Simulation summary

GeSi3Ti2Zr2 (space group P1), neutral O in an interstitial position, supercell of 32 atoms | DFT (PBEsol) | electronic density of states near the Fermi level (within about 0.4 eV): 0.425 states/eV per atom
CoNbSn (space group I-4m2), Ni-for-Co substitution, doped at 1 in 8, biaxially strained by -1.5% in the (001) plane | SevenNet-l3i5+D3(BJ) (machine-learned potential) | substitution energy E_sub: -0.16 eV
sulvanite (Cu3S4V) | PET-OMAD-S (machine-learned potential) | E_f: -0.64 eV per atom
CrN5Ti2Zr2 (space group Immm), (010) facet, 8.7 Å thick layer | DFT (r2SCAN) (remark: doubtful: it includes the strain energy of another functional's geometry) | γ_surf: 1.33 J/m²
Al3InO6 (space group Cm) | SevenNet-0 (machine-learned potential) | atomic volume: 10.9 Å3/atom
InS (space group P-6m2), neutral S interstitial, 32-atom supercell, In-rich conditions | MACE-MPA-0+D3(BJ) (machine-learned potential) | E_form: 2.54 eV
PdAl2 (space group Fm-3m), neutral N interstitial, 48-atom cell | DFT (PBEsol) (remark: doubtful) | electronic density of states near the Fermi level (within about 0.4 eV): 0.334 states/eV per atom
Ge4STe3 (space group Cm), neutral H in an interstitial position, relative to the pure elements, supercell of 32 atoms | rev-vdW-DF2 (remark: doubtful: it includes the strain energy of another functional's geometry) | E_form: 1.16 eV
rock-salt BrRb, (110) facet, 7.4 Å thick layer | DFT-LDA | ionization potential: 5.49 eV
F8MgZn3 (space group Immm) | DFT (PBEsol) | bulk elastic modulus: 109 GPa
SiTe2, In-for-Si substitution in a sheet, doped with 25% indium | SCAN | electronic density of states near the Fermi level (within about 0.4 eV): 0.395 states/eV per atom
F4Pb (space group I4/mmm), sheet, 2L | DFT-LDA | average electron effective mass: 0.86 mₑ